With MACE-MPA-0+D3(BJ) (machine-learned potential), we obtain for Mg5ZnO6 [P31m] a mean atomic volume of 11.9 Å³/atom.
With PET-OMat-S (machine-learned potential), we obtain for GeSi2C2Sn [P3m1] a mean atomic volume of 15.8 Å³/atom.